G₀W₀@r2SCAN (with r2SCAN's spin-orbit coupling added) predicts that Tl2Sb2O(PO4)2 (P-1) has a computed G0W0+SOC direct band gap of 4.79 eV and a computed E<sub>g</sub>,dir − E<sub>g</sub> (G0W0+SOC) of 0.00 eV.